First-principles data

formula, case, theory, remark, result
B1 MgO with 4 substitutional Be on the Mg sublattice per 16-formula-unit supercell, "one quasi-random cell, (001) film at 0% biaxial strain, space group P1, pseudocubic axes a ≤ b, single domain at 0 K and fixed strain", DFT-LDA, "the same calculation in r2SCAN+rVV10 missed its lab check; r2SCAN+rVV10 misses the rise in permittivity seen in real (Be,Mg)O films", mean static permittivity 9.80; static permittivity normal to the film 10.0; static permittivity along a 9.45; static permittivity along b 9.93; static permittivity along c 10.0
an isolated pair of neutral Kr and Tc atoms, "lowest electronic state found, head-on collision, by centre-of-mass energy", scalar-relativistic PBE0, not checked against measurements, distance of closest approach (at 1 eV) 2.357 Å; distance of closest approach (at 3 eV) 2.042 Å; distance of closest approach (at 10 eV) 1.720 Å; distance of closest approach (at 30 eV) 1.443 Å; distance of closest approach (at 100 eV) 1.151 Å; distance of closest approach (at 300 eV) 0.901 Å
amorphous InGaZnO_x (In/Ga/Zn molar ratio 5/1/6), "O atom (bonded to 1 In and 2 Zn; 3.56 Å from the defect) at an O vacancy (charge 0; the missing O was bonded to 2 In and 1 Ga; nearest metals Ga at 1.5 Å, In at 1.8 Å, Zn at 3.2 Å, In at 3.3 Å and Zn at 3.4 Å)", LAK on r²SCAN geometries, such values missed their lab check; a learned potential made the glass; includes a lasting rearrangement of the glass, quadrupole coupling C_Q of ¹⁷O 3.72 MHz
"t-HfO2 (101) slab in vacuum (P42/nmc, 5 cation layers)", "Miller indices referred to a 3.6 × 3.6 × 5.2 Å cell, 4 HF adsorbed per 45 Å² surface cell on each side", LDA on r²SCAN+rVV10 geometries, not checked against measurements; it may have no barrier to the lower form; sensitive to the arrangement of H; only metastable, magnitude of the difference between its faces' vacuum levels 0.05 eV
"TaN(100) (cubic, clean, distorted)", surface N atom (bonded to 5 Ta; level with the surface's top heavy atom; one of 4 alike), PBEsol ΔSCF on r²SCAN+rVV10 geometries, "its lab check passed, but had no case like this; the thin slab distorts; the surface is metastable, as it has a lower form; the slab is probably too thin, so it may be 0.4 eV off", "core-level N 1s binding energy (from the Fermi level, calibrated to one measured line) 397.86 eV; core-level N 1s binding-energy shift (relative to the substrate's own line) -0.78 eV"
free-standing (100) slab of polar orthorhombic (Pca21) HfO2 with 6 cation layers, "polarization axis c, 1×2 in-plane supercell, no surface passivation, 2 Hf replaced by Al plus 1 O vacancy per 51 Å², substitution one cation layer below the outermost", one-shot HSE06 on r²SCAN+rVV10 orbitals and geometries, not checked against measurements; the doped film is only metastable; the k-mesh can miss a band edge, ionisation energy (face near the dopants) 8.35 eV; ionisation energy (far face) 8.42 eV; electron affinity (face near the dopants) 3.03 eV; electron affinity (far face) 3.10 eV; computed band gap (counting any surface states) 5.32 eV
amorphous SiO2 film surface with an areal OH density of 4.1/nm², "H2 adsorbed on a full inhibitor layer of (diethylamino)trimethylsilane (bound by SiMe3(NEt2) + H* → SiC3H9* + C4H11N; 2.8 per nm²), slab cell with a surface area of 1.45 nm²", rev-vdW-DF2//r²SCAN+rVV10, r2SCAN+rVV10 missed its lab check on layers' densities and losses; one patch of a glass that a learned potential made; the slab has a lower form, molecular adsorption energy (negative if bound) -0.04 eV
polar orthorhombic (Pca21) Hf0.5Zr0.5O2 with Ca on 6.25% of the cation sites and compensating vacancies on 3.12% of the O sites, "(111) film at -2% biaxial strain, one quasi-random Hf15Zr15Ca2O62 cell, single domain, axis 1 the long one and 3 along the polarization as counted from fluorite", DFT-LDA, not checked against measurements, elastic constant C44 84 GPa; elastic constant C55 79 GPa; elastic constant C66 113 GPa
the reaction CH3N(C)CH* → CH3NC* + CH* on Ni(111), -, harmonic transition-state theory on r²SCAN+rVV10//rev-vdW-DF2, the same calculation in rev-vdW-DF2 missed its lab check on barriers, "log10 of the forward rate constant in s⁻¹ (200 °C) 8.8; log10 of the forward rate constant in s⁻¹ (300 °C) 9.6; log10 of the forward rate constant in s⁻¹ (400 °C) 10.1; log10 of the backward rate constant in s⁻¹ (300 °C, per site at unit coverages) 1.4"
bare W(110), "Mo atom (in Cl2Mo; bonded to 2 Cl, and to 4 W of the surface) of reacted MoOCl4 (split into Cl2Mo (on W), O (on W) and 2 × Cl (on W)), coverage 0.88 per nm²", r²SCAN+rVV10, other products may be lower, bond length Mo-Cl 2.40 Å; shortest bond length Mo-W (to the surface) 2.44 Å; longest bond length Mo-W (to the surface) 3.21 Å; height above the adsorbate-free surface's top heavy atom 2.0 Å
amorphous MoO3 with 4.1 OH/nm² (model of the native oxide on Mo), "reaction O-H* + Mo(NtBu)2(NMe2)2 → O-Mo(NtBu)(NHtBu)(NMe2)2* (Mo(NtBu)2(NMe2)2 = bis(tert-butylimido)bis(dimethylamido)molybdenum), lateral cell area 1.46 nm², under 10 Pa of gas", transition-state theory on rev-vdW-DF2//r²SCAN+rVV10, this method missed its lab check on sticking probabilities; a lower path may exist; an electron probably moves on adsorption; one patch of a glass that a learned potential made; the adsorbed molecule is an ion; with estimated vibrations, log10 of the rate constant of the reaction from the adsorbed state in s⁻¹ (250 °C) 6.5
gallium–cesium neutral-atom pair in isolation, "classical trajectories on the repulsive branch of the lowest potential curve found, at the stated c.m. energy", scalar-relativistic CCSD(T), not checked against measurements, momentum-transfer cross section (at 100 eV) 4.97 Å²; momentum-transfer cross section (at 300 eV) 3.03 Å²; momentum-transfer cross section (at 1000 eV) 1.68 Å²; momentum-transfer cross section (at 3000 eV) 0.880 Å²